Calculated properties

crystal	symmetry	case	functional	remark	result
Pt3In2	P63/mmc	-	r2SCAN	-	percent change of axes for 1 percent of volume (a) 0.26; percent change of axes for 1 percent of volume (c) 0.49
Mn2HfWO8	Cmmm	-	r2SCAN+U	-	highest phonon frequency 815 cm-1; mean phonon frequency 375 cm-1; Debye temperature of the mean phonon frequency 720 K; widest phonon gap 12 cm-1; zero point energy 69.8 meV/atom; isochoric specific heat at 298 K 0.373 J/(g K)
MgCdS2	Pna21	-	r2SCAN	-	highest phonon frequency 397 cm-1; highest longitudinal phonon frequency at gamma 397 cm-1; mean phonon frequency 211 cm-1; Debye temperature of the mean phonon frequency 404 K; widest phonon gap 22 cm-1; zero point energy 39.2 meV/atom
Ba4InSbO8	Cmmm	holes in the valence band	r2SCAN + spin-orbit coupling	-	Seebeck coefficient at 600 K (doping 1e+18 per cm³) 804 μV/K; Seebeck coefficient at 600 K (doping 1e+19 per cm³) 606 μV/K; Seebeck coefficient at 600 K (doping 1e+20 per cm³) 408 μV/K; Seebeck coefficient at 600 K (doping 1e+21 per cm³) 214 μV/K
Al2BiP	I-42d	-	r2SCAN+rVV10	-	highest phonon frequency 445 cm-1; highest longitudinal phonon frequency at gamma 445 cm-1; mean phonon frequency 235 cm-1; Debye temperature of the mean phonon frequency 451 K; widest phonon gap 31 cm-1; zero point energy 43.7 meV/atom
GaGeF5	Immm	-	r2SCAN	has imaginary modes; without LO-TO splitting	highest zone-center phonon 553 cm-1
CaSn(PO4)2	C2/c	-	r2SCAN	-	static dielectric constant 8.8
InGaAsP	R3m	absolute temperature 300 K	r2SCAN+rVV10	-	lattice thermal conductivity 22 W/(m K); isotopically pure lattice thermal conductivity 22 W/(m K); lattice thermal conductivity in 100 nm grains 8.3 W/(m K); lattice thermal diffusivity 14 mm²/s; isochoric heat capacity 1.59 MJ/(m³ K); heat capacity weighted anharmonic linewidth percent of frequency 1.0